First-principles data

[r2SCAN] ScPdGa (P-6m2): (ρλ)_ab = 14.87 10⁻¹⁶ Ω m², ρ_0 × λ (∥ c) = 9.202 10⁻¹⁶ Ω m²
[LDA] hexagonal IrPd (P-6m2, no. 187): (ρλ)_ab = 6.098 10⁻¹⁶ Ω m², ρ_0 × λ (∥ c) = 4.073 10⁻¹⁶ Ω m²
[PBEsol] hexagonal CaZnGa (P63/mmc, no. 194): (ρλ)_ab = 19.27 10⁻¹⁶ Ω m², ρ_0 × λ (∥ c) = 7.941 10⁻¹⁶ Ω m², Poisson's ratio (Voigt–Reuss–Hill average) = 0.185, polycrystalline longitudinal sound velocity = 4.710 km s⁻¹, transverse elastic wave velocity in the polycrystal = 2.927 km s⁻¹, θ_D from elastic constants = 351.0 K
[PBEsol] body-centered cubic Li, under uniaxial strain of -2.4% in the [001] direction: (ρλ)_ab = 9.427 10⁻¹⁶ Ω m², ρ_0 × λ (∥ c) = 9.396 10⁻¹⁶ Ω m², strain energy = -0.142 meV atom⁻¹, σ_uniaxial (tensile > 0) = 0.092 GPa
[r2SCAN] NbRh2Al (P4/mmm), on the lattice of MoRh2Al: (ρλ)_ab = 7.975 10⁻¹⁶ Ω m², ρ_0 × λ (∥ c) = 8.542 10⁻¹⁶ Ω m²
[PBEsol] rhombohedral Ca2AuZn3 (R-3m, no. 166): (ρλ)_ab = 10.39 10⁻¹⁶ Ω m², ρ_0 × λ (∥ c) = 12.42 10⁻¹⁶ Ω m², Poisson's ratio (Voigt–Reuss–Hill average) = 0.292, polycrystalline longitudinal sound velocity = 3.982 km s⁻¹, transverse elastic wave velocity in the polycrystal = 2.158 km s⁻¹, θ_D from elastic constants = 267.5 K
[r2SCAN] rhombohedral Au2SiSb (R3m, no. 160): (ρλ)_ab = 9.155 10⁻¹⁶ Ω m², ρ_0 × λ (∥ c) = 9.552 10⁻¹⁶ Ω m²
[PBEsol+D3] Al (Fm-3m), -3.6% uniaxial strain along [111]: (ρλ)_ab = 4.930 10⁻¹⁶ Ω m², ρ_0 × λ (∥ c) = 5.340 10⁻¹⁶ Ω m²
[PBEsol] tetragonal NiAlGe (P4/nmm, no. 129): (ρλ)_ab = 10.45 10⁻¹⁶ Ω m², ρ_0 × λ (∥ c) = 17.97 10⁻¹⁶ Ω m², Poisson's ratio (Voigt–Reuss–Hill average) = 0.294, polycrystalline longitudinal sound velocity = 5.826 km s⁻¹, transverse elastic wave velocity in the polycrystal = 3.147 km s⁻¹, θ_D from elastic constants = 432.0 K
[r2SCAN] tetragonal Ir2RhPt (I-4m2, no. 119): (ρλ)_ab = 4.545 10⁻¹⁶ Ω m², ρ_0 × λ (∥ c) = 6.939 10⁻¹⁶ Ω m²
[PBEsol] trigonal BaScCu2Ge2 (P-3m1, no. 164): (ρλ)_ab = 21.00 10⁻¹⁶ Ω m², ρ_0 × λ (∥ c) = 31.71 10⁻¹⁶ Ω m², Poisson's ratio (Voigt–Reuss–Hill average) = 0.236, polycrystalline longitudinal sound velocity = 4.677 km s⁻¹, transverse elastic wave velocity in the polycrystal = 2.749 km s⁻¹, θ_D from elastic constants = 333.7 K
[r2SCAN] RuAl (P4/mmm): (ρλ)_ab = 5.603 10⁻¹⁶ Ω m², ρ_0 × λ (∥ c) = 5.503 10⁻¹⁶ Ω m²
[PBEsol] tetragonal CaY4 (I4/m, no. 87): (ρλ)_ab = 15.95 10⁻¹⁶ Ω m², ρ_0 × λ (∥ c) = 9.994 10⁻¹⁶ Ω m², Poisson's ratio (Voigt–Reuss–Hill average) = 0.265, polycrystalline longitudinal sound velocity = 3.881 km s⁻¹, transverse elastic wave velocity in the polycrystal = 2.196 km s⁻¹, θ_D from elastic constants = 228.9 K
[MS-B86bl] tetragonal Pt2Si: (ρλ)_ab = 17.84 10⁻¹⁶ Ω m², ρ_0 × λ (∥ c) = 6.158 10⁻¹⁶ Ω m²
[r2SCAN] WAgPtNi (I-4m2): (ρλ)_ab = 9.513 10⁻¹⁶ Ω m², ρ_0 × λ (∥ c) = 27.10 10⁻¹⁶ Ω m²
[PBEsol] hexagonal BaAg2Al3 (P6/mmm, no. 191): (ρλ)_ab = 15.72 10⁻¹⁶ Ω m², ρ_0 × λ (∥ c) = 15.43 10⁻¹⁶ Ω m², Poisson's ratio (Voigt–Reuss–Hill average) = 0.264, polycrystalline longitudinal sound velocity = 4.646 km s⁻¹, transverse elastic wave velocity in the polycrystal = 2.631 km s⁻¹, θ_D from elastic constants = 316.2 K
[r2SCAN] tetragonal ZrRhAg2 (I4/mmm, no. 139): (ρλ)_ab = 14.83 10⁻¹⁶ Ω m², ρ_0 × λ (∥ c) = 42.65 10⁻¹⁶ Ω m²
[r2SCAN] tetragonal Ir3Cu (P4/mmm, no. 123): (ρλ)_ab = 6.021 10⁻¹⁶ Ω m², ρ_0 × λ (∥ c) = 7.914 10⁻¹⁶ Ω m²
[vdW-DF-cx] Pd2Ge (I4/mmm): (ρλ)_ab = 17.00 10⁻¹⁶ Ω m², ρ_0 × λ (∥ c) = 6.954 10⁻¹⁶ Ω m², ΔE relative to P-62m = 171.8 meV atom⁻¹
[PBEsol] rhombohedral Ca2Cu3Sb (R-3m, no. 166): (ρλ)_ab = 23.74 10⁻¹⁶ Ω m², ρ_0 × λ (∥ c) = 10.30 10⁻¹⁶ Ω m², Poisson's ratio (Voigt–Reuss–Hill average) = 0.297, polycrystalline longitudinal sound velocity = 4.412 km s⁻¹, transverse elastic wave velocity in the polycrystal = 2.369 km s⁻¹, θ_D from elastic constants = 296.8 K
[r2SCAN] HfLiZn (P-6m2), on the lattice of HfCuZn: (ρλ)_ab = 12.84 10⁻¹⁶ Ω m², ρ_0 × λ (∥ c) = 6.629 10⁻¹⁶ Ω m²
[r2SCAN] tetragonal Ti3Ni (P4/mmm, no. 123), lattice fixed to that of Zr3Ni: (ρλ)_ab = 12.53 10⁻¹⁶ Ω m², ρ_0 × λ (∥ c) = 20.75 10⁻¹⁶ Ω m²
[r2SCAN] CaRhAs (P-6m2): (ρλ)_ab = 7.827 10⁻¹⁶ Ω m², ρ_0 × λ (∥ c) = 25.50 10⁻¹⁶ Ω m²
[SCAN] fcc Ag, +1.6% [111] uniaxial strain, lateral dimensions fixed: (ρλ)_ab = 8.477 10⁻¹⁶ Ω m², ρ_0 × λ (∥ c) = 8.578 10⁻¹⁶ Ω m², strain energy = 1.629 meV atom⁻¹, σ_uniaxial (tensile > 0) = 2.290 GPa